## the aqueous cleavage of the Y-O bond of YCl2(H2O)-OY(OH)2(H2O) (a cluster model of Y2O3) by water, 3 further explicit waters, in pure water, hydrolysis
ωB97M-V/C-PCM//B3LYP-D4 results
remark: this method missed its lab check; includes the metal's uptake of water; the metal may hold too few waters; forms with a further bridge, which can be much lower, were left out
reactant-complex free energy at 25 °C, referenced to the free reactants: -174.5 kJ/mol

## the aqueous cleavage of the Si-N bond of SiF3-NHSiH3 (a cluster model of silicon nitride) by water, no further explicit waters, etchant at 1 mol/L, associative path
ωB97M-V/SMD//B3LYP-D4 results
remark: this method missed its lab check
reactant-complex free energy at 25 °C, referenced to the free reactants: 13.8 kJ/mol
activation free energy ΔG‡ from the isolated reactants to TS1 at 25 °C (H transfer with formation of the Si-O bond): 105.2 kJ/mol
free energy of the adduct intermediate relative to the isolated reactants at 25 °C: -24.3 kJ/mol
Gibbs free energy of TS2 (Si–N bond cleavage) relative to the separated reactants at 25 °C: -5.7 kJ/mol
free energy of the product complex with respect to the isolated reactants at 25 °C: -15.6 kJ/mol

## the aqueous cleavage of the Si-O bond of Si(NH2)(OH)2-OSiH3 (a cluster model of silicon oxynitride) by F⁻ with NH4⁺, 3 further explicit waters, etchant at 1 mol/L, its parts already together, associative path
LC-ωPBE-D3(BJ)/SMD//B3LYP-D4 results
remark: this method missed its lab check
reactant-complex free energy at 25 °C, referenced to the free reactants: 18.1 kJ/mol
activation free energy from the separated reactants to the first transition state (Si–F bond formation) at 25 °C: 37.9 kJ/mol
free energy of the adduct intermediate relative to the isolated reactants at 25 °C: 25.3 kJ/mol
Gibbs free energy of TS2 (Si–O bond cleavage) relative to the separated reactants at 25 °C: 63.0 kJ/mol
free energy of the product complex with respect to the isolated reactants at 25 °C: 4.5 kJ/mol

## breaking of the In-O bond in a cluster model of In2O3, In(OH)2(H2O)-OIn(OH)2(H2O), on reaction with H2SO4 in the aqueous phase, 3 additional explicit water molecules, 1 M preassociated etchant, incoming ligand binds to the metal first
ωB97M-V/SMD//B3LYP-D4 results
remark: this method missed its lab check; includes the metal's uptake of water; the metal may hold too few waters; forms with a further bridge, which can be much lower, were left out
reactant-complex free energy at 25 °C, referenced to the free reactants: -139.0 kJ/mol
activation free energy from the separated reactants to the first transition state (In–O bond formation) at 25 °C: -125.1 kJ/mol
Gibbs energy with respect to the infinitely separated reactants of the intermediate with the bond intact and a new group other than water coordinated to the metal at 25 °C: -160.1 kJ/mol
Gibbs free energy of TS2 (In–O bond cleavage) relative to the separated reactants at 25 °C: -107.1 kJ/mol
free energy of the product complex with respect to the isolated reactants at 25 °C: -124.0 kJ/mol

## oxidative attack of HO2⁻ on the Si–Si bond of the SiF3–SiH2SiH3 cluster model of Si in water, stepwise oxidation mechanism, 3 additional explicit waters, etchant concentration 1 mol/L
PBE0-D3(BJ)/SMD//B3LYP-D4 results
remark: this method missed its lab check
reactant-complex free energy at 25 °C, referenced to the free reactants: 21.6 kJ/mol
Gibbs free energy at 25 °C of adduct intermediate Int1 referenced to the infinitely separated reactants: -62.7 kJ/mol
ΔG(isolated reactants → TS2) at 25 °C (Si-O formation and 3 H transfers in TS2): -0.9 kJ/mol
ΔG(IM2) relative to isolated reactants (adduct, T = 25 °C): -27.0 kJ/mol
Gibbs free energy change from the isolated reactants to transition state 3 (silicon–oxygen bond scission) at 25 °C: -26.8 kJ/mol
G(INT3, adduct) − G(separated reactants) at 25 °C: -57.5 kJ/mol

## H3O⁺-assisted aqueous-phase cleavage of the Si-O bond at Si(OH)2-O in the ring Si(OH)2O(SiH2O)3 by H3PO4, standing for SiO2, associative mechanism, 3 additional explicit waters, preformed etchant complex at 1 mol/L
LC-ωPBE-D3(BJ)/SMD//B3LYP-D4 results
remark: this method missed its lab check
reactant-complex free energy at 25 °C, referenced to the free reactants: 29.7 kJ/mol
activation free energy ΔG‡ from the isolated reactants to TS1 at 25 °C (H transfer with formation of the Si-O bond): 61.4 kJ/mol
Gibbs free energy at 25 °C of adduct intermediate Int1 referenced to the infinitely separated reactants: 45.0 kJ/mol
ΔG(IM2) relative to isolated reactants (adduct, T = 25 °C): 58.1 kJ/mol
Gibbs energy ΔG at 25 °C of the third TS referenced to the separated reactants (Si–O bond rupture accompanied by 2 hydrogen transfers): 63.4 kJ/mol
free energy of the product complex with respect to the isolated reactants at 25 °C: 35.7 kJ/mol

## Ge–H oxidation in GeH(SiH3)2–H (SiGe model cluster) by HO2⁻(aq), oxidation in a single elementary step, 1 molar etchant, 3 more waters included explicitly
ωB97M-V/C-PCM//B3LYP-D4 results
remark: this method missed its lab check
reactant-complex free energy at 25 °C, referenced to the free reactants: 30.3 kJ/mol
free energy of the product complex with respect to the isolated reactants at 25 °C: -328.5 kJ/mol

## the aqueous cleavage of the Si-C bond of Si(OH)F2-CH3 (a cluster model of a low-k organosilicate) by water (helped by ethylenediamine), 3 further explicit waters, etchant at 1 mol/L, associative path
ωB97M-V/C-PCM//B3LYP-D4 results
remark: this method missed its lab check
reactant-complex free energy at 25 °C, referenced to the free reactants: 1.5 kJ/mol
Gibbs free energy of the first transition state (Si-O bond formation and 2 H transfers) relative to the separated reactants at 25 °C: 34.1 kJ/mol
free energy of the adduct intermediate relative to the isolated reactants at 25 °C: -5.5 kJ/mol
ΔG of TS2 vs. separated reactants (Si–C cleavage + H transfer, 25 °C): 144.6 kJ/mol
free energy of the product complex with respect to the isolated reactants at 25 °C: -71.5 kJ/mol